Simulation summary

| compound | method | distance to the nearest Ru atom (at the easiest hop's saddle) [Å] | height above the clean surface's outermost atom (at the easiest hop's saddle) [Å] | Bader charge (at the easiest hop's saddle) [e] | magnitude of its Hirshfeld spin moment (at the easiest hop's saddle) [μB] |
|---|---|---|---|---|---|
| isolated Ti adatom on Ru(0001) under 3% biaxial compressive strain | r²SCAN+rVV10 | 2.29 | 1.86 | 1.14 | 0.00 |